DFT results

Crystal & Space group & Theory & Energy of mixing from MgPdAu6 and MgPdAg6 in the I4/mmm structure [meV/atom] \\
\hline
MgPdAg4Au2 & Fmmm & PET-OMat-S (machine-learned potential) & -3.698 \\